We ran binary-encounter-Bethe (BEB) theory on Hartree-Fock orbitals with an ωB97M-V threshold on gaseous AsCl (name: arsenic monochloride) (remark: this method missed its lab check) and found that its maximum total electron-impact ionization cross section is 7.29 Å².
When gaseous GeMe3(StBu) (name: (tert-butanethiolato)trimethylgermane) is calculated with binary-encounter-Bethe (BEB) theory on Hartree-Fock orbitals with an ωB97M-V threshold (remark: this method missed its lab check), the maximum total electron-impact ionization cross section is 26.4 Å².
When gaseous YBr3 (name: yttrium tribromide) is calculated with binary-encounter-Bethe (BEB) theory on G0W0 levels//ωB97X-D3(BJ) (remark: not checked against measurements), the maximum total electron-impact ionization cross section is 17.3 Å² and the position of the maximum in the electron ionisation cross-section is 60 eV.
We ran binary-encounter-Bethe (BEB) theory on Hartree-Fock orbitals with an ωB97M-V threshold on gaseous AlMe2(NMe3) (name: dimethyl(trimethylamine)aluminium) (remark: this method missed its lab check) and found that its maximum total electron-impact ionization cross section is 20.2 Å².
When gaseous SnF4(OH2) (name: aquatetrafluorotin) is calculated with binary-encounter-Bethe (BEB) theory on G0W0 levels//ωB97X-D3(BJ) (remark: this method missed its lab check), the maximum total electron-impact ionization cross section is 9.98 Å².
We ran binary-encounter-Bethe (BEB) theory on G0W0 levels//ωB97X-D3(BJ) on gaseous WSCl2 (name: dichlorosulfidotungsten) (remark: not checked against measurements; a ground state's spin is unsure) and found that its maximum total electron-impact ionization cross section is 15.8 Å² and its position of the maximum in the electron ionisation cross-section is 66 eV.
We ran binary-encounter-Bethe (BEB) theory on G0W0 levels//ωB97X-D3(BJ) on gaseous BF(NH3) (name: amminefluoroboron) (remark: this method missed its lab check) and found that its maximum total electron-impact ionization cross section is 6.35 Å².
When gaseous SiOClBr (name: bromochlorooxosilicon) is calculated with binary-encounter-Bethe (BEB) theory on Hartree-Fock orbitals with an ωB97M-V threshold (remark: this method missed its lab check), the maximum total electron-impact ionization cross section is 10.1 Å².